DFT results

- the reaction H2* → 2 H* on Ir(111) precovered with 1.9 CH2CHCH2 per nm², 1.03 nm² cell: optB88-vdW//rev-vdW-DF2 (remark: not checked against measurements) reaction energy (each species adsorbed separately) -0.73 eV
- CH3CHCH* dissociation to CH3CCH* + H* at the (211) surface of rhodium: RPBE//rev-vdW-DF2 (remark: not checked against measurements) reaction energy (each species adsorbed separately) -0.03 eV
- 3C-SiC [F-43m], interstitial Co: r²SCAN with HSE06 band edges (remark: a lower state may be missing; less sure for a partly filled d or f shell) transition level above valence band (+1/0) 1.41 eV, transition level below conduction band (+1/0) 0.82 eV, transition level above valence band (0/-1) 1.80 eV, transition level below conduction band (0/-1) 0.43 eV
- wurtzite ZnO with Y on 8.33% of the cation sites and compensating vacancies on 4.17% of the cation sites, stress-free, one quasi-random Zn42Y4O48 cell: PBEsol (remark: not checked against measurements; functionals disagree widely) electromechanical coupling kt² 4.8 %
- diamond-cubic Ge [Fd-3m], interstitial Fe, in its lowest form at each charge: DD-r²SCAN lowest principal value of the elastic dipole (positive if it expands the crystal) (charge +1, Fermi level at the valence band top) 3.9 eV, middle principal value of the elastic dipole (positive if it expands the crystal) (charge +1, Fermi level at the valence band top) 3.9 eV, highest principal value of the elastic dipole (positive if it expands the crystal) (charge +1, Fermi level at the valence band top) 5.1 eV
- *CCHCHCHCHC + *O → *CCHCHCCHC + *OH on Ru(0001): rev-vdW-DF2 C-H distance in the transition state (breaking bond) 1.36 Å, H-O distance in the transition state (forming bond) 1.30 Å, magnitude of the transition state's imaginary frequency (rigid slab) 1443 cm-1, net Bader charge on the adsorbate in the transition state -1.74 e, zero-point correction to the forward barrier -0.21 eV
- α-cristobalite SiO2(101) with 4.9 single silanols per nm², band of the skeletal bend at CH bonded to two C and Ru (mixed with the bend of CH bonded to two C and Ru; skeletal bend at Ru bonded to five C and two O; the higher in wavenumber of 2 such; one mode per cell) at the reacting site after the step O-H* + RuCp2 → O-Ru(C5H5)* + CpH, 1.6 nm² cell: r²SCAN+rVV10 (remark: the product may have lower forms) share of the named motion in the band 50 %
- an O vacancy near the interface of amorphous SiO2 on amorphous InGaZnO4, 1.2 Å into the amorphous InGaZnO4 from interface 2: HISS (remark: one site in one model; a metastable level in HSE06; the same calculation in HSE06 missed its lab check) transition level above valence band of amorphous InGaZnO4 (+1/0) 2.29 eV
- (111) surface of L1_2 Al3Li with one N adatom per cell, surface cell area 111 Å²: PBEsol + Boltzmann transport (remark: the same calculation in r2SCAN missed its lab check on pure metals) diffuseness 1 - p of electron scattering (share of drift momentum lost, 0 if specular) 0.762, added resistivity times thickness per surface of a thick film 10.77 μΩ cm nm, diffuse-scattering cross-section per defect 8.5 Å², rise in resistivity times thickness over the clean surface's, scaled to one defect per nm² 1.20 μΩ cm nm
- ZnInGaO4 [R3m, #160], B_Ga, ordered structural model, uncharged defect, orientation-averaged: PBEsol (partly with r²SCAN force constants) + T-matrix and Boltzmann transport (remark: the same calculation in r2SCAN missed its lab check; the real, disordered material conducts heat much less well) threshold defect concentration (lowering the lattice thermal conductivity at 300 K by 10%) 5e+19 cm⁻³, threshold defect concentration (lowering the lattice thermal conductivity at 300 K by 50%) 1e+21 cm⁻³
- the reaction MoBr4(g) + 2 BH3(g) → Mo(s) + 2 BHBr2(g) + 2 H2(g): CCSD(T) with measured sublimation enthalpies reaction enthalpy at 298 K -3.12 eV
- transition state of the gas-phase abstraction Pt(acac)2 + OH → Pt(CH3C(O)CHC(CH2)O)(acac) + H2O, doublet path; acac: acetylacetonate: ωB97X-D3(BJ) C-H distance (breaking bond) 1.23 Å, C-H Mayer bond order (breaking bond) 0.65, O-H distance (forming bond) 1.29 Å, O-H Mayer bond order (forming bond) 0.40